Simulation summary

Q: What does r2SCAN ΔSCF give for nickel at an interstitial site complexed with selenium on a lattice site in Si (charge +2, atom: Si with 3 Si at 2.35 Å and 1 Se at 2.49 Å, 2.5 Å from the defect) (remark: such values missed their lab check; one k-point can split like atoms by about 0.3 eV; the frozen core may make Si's shifts 10 to 20% too large)?
A: The initial-state part of the Si 2p shift (relative to the perfect crystal) is 1.43 eV.

Task: estimate the PBEsol ΔSCF on HSE06 geometries result for a Si atom (bonded to 4 Si at 2.36 to 2.38 Å; 5.6 Å from the defect's centre; 1.7 Å into the Si from the Si/SiO2 interface at the channel's upper face) at interstitial H (charge 0; spin moment 1 μB; 1.4 Å into the amorphous SiO2 from the Si/SiO2 interface at the channel's upper face) in a stack of HfO2 on Si(001) with an interfacial SiO2 layer (remark: atoms' shifts narrowly missed their lab check; one small model of the interface; the frozen core made Si's shifts 12% too large in test molecules).
Answer: initial-state part of the Si 2p shift (relative to the same atom without the defect) -0.01 eV and final-state (screening) part of the Si 2p shift (relative to the same atom without the defect) 0.00 eV

Task: estimate the PBEsol ΔSCF on HSE06 geometries result for a Si atom (bonded to 1 N at 1.78 Å and 3 Si at 2.36 to 2.55 Å; 2.5 Å from the defect's centre; 1.5 Å into the Si from the interface) at a Si vacancy (charge -1; spin moment 1 μB; 3.8 Å into the Si from the interface) in a stack of Si3N4-covered Si(001) (remark: atoms' shifts narrowly missed their lab check; one small model of the interface; atoms move off their sites; the frozen core made Si's shifts 12% too large in test molecules).
Answer: initial-state part of the Si 2p shift (relative to the same atom without the defect) 0.48 eV and final-state (screening) part of the Si 2p shift (relative to the same atom without the defect) 0.00 eV

Task: estimate the PBEsol ΔSCF on HSE06 geometries result for a Si atom (bonded to 3 N at 1.73 to 1.80 Å; 1.7 Å from the defect's centre; 4.5 Å into the amorphous Si3N4 from the interface at the Ga face (0001) of GaN) at an N vacancy (charge 0; spin moment 1 μB; 3.4 Å into the amorphous Si3N4 from the interface at the Ga face (0001) of GaN) in a stack of GaN with Si3N4 films on its polar faces (remark: atoms' shifts narrowly missed their lab check; one small model of the interface; the frozen core made Si's shifts 12% too large in test molecules).
Answer: initial-state part of the Si 2p shift (relative to the same atom without the defect) -0.09 eV and final-state (screening) part of the Si 2p shift (relative to the same atom without the defect) -0.71 eV

Task: estimate the PBEsol ΔSCF on HSE06 geometries result for a Si atom (bonded to 4 C at 1.86 to 1.95 Å; 2.5 Å from the defect's centre; 0.7 Å into the 4H-SiC from the interface at the Si face (0001) of 4H-SiC) at interstitial H (charge 0; spin moment 1 μB; 1.1 Å into the amorphous SiO2 from the interface at the Si face (0001) of 4H-SiC) in a stack of nitrided SiO2 on the polar faces of 4H-SiC (remark: atoms' shifts narrowly missed their lab check; one small model of the interface; the frozen core made Si's shifts 12% too large in test molecules).
Answer: initial-state part of the Si 2p shift (relative to the same atom without the defect) -0.13 eV and final-state (screening) part of the Si 2p shift (relative to the same atom without the defect) 0.06 eV

Q: What does PBEsol ΔSCF on HSE06 geometries give for a Si atom (bonded to 3 O at 1.69 to 1.75 Å and 1 Hf at 2.69 Å; 1.4 Å from the defect's centre; 0.6 Å into the amorphous SiO2 from the interface) at an O vacancy (charge -1; spin moment 1 μB; 0.6 Å into the amorphous SiO2 from the interface) in a stack of monoclinic-phase (001) HfO2 on top of a-SiO2 (remark: atoms' shifts narrowly missed their lab check; one small model of the interface; the frozen core made Si's shifts 12% too large in test molecules)?
A: The initial-state part of the Si 2p shift (relative to the mean line inside the amorphous SiO2 without the defect) is -1.41 eV and the final-state (screening) part of the Si 2p shift (relative to the mean line inside the amorphous SiO2 without the defect) is -1.19 eV.

Q: What does PBEsol ΔSCF on HSE06 geometries give for a Si atom (bonded to 3 Si at 2.33 to 2.36 Å; 2.2 Å from the defect's centre; 2.9 Å into the Si from the interface) at a Si vacancy (charge -1; spin moment 1 μB; 2.9 Å into the Si from the interface) in a stack of SiO2 on Si(110) (remark: atoms' shifts narrowly missed their lab check; one small model of the interface; the frozen core made Si's shifts 12% too large in test molecules)?
A: The initial-state part of the Si 2p shift (relative to the same atom without the defect) is -0.48 eV and the final-state (screening) part of the Si 2p shift (relative to the same atom without the defect) is -0.40 eV.